Calculated properties

An In atom (bonded to 5 O; 3.22 Å from the defect) at an O vacancy holding two H (charge 0; as two H on metals; the missing O was bonded to 1 Ga and 3 Zn; nearest metals Zn at 1.7 Å, Zn at 1.9 Å, Zn at 2.5 Å, Ga at 3.1 Å and In at 3.4 Å) in InGaZnO₄ (amorphous) was studied in r²SCAN (remark: not checked against measurements; a learned potential made the glass; with the core hole its sign may differ), where its initial-state In 1s binding-energy shift (relative to its element's mean in the defect-free film) equals 0.32 eV and its initial-state In 1s binding-energy shift (relative to the same atom without the defect) equals 0.04 eV.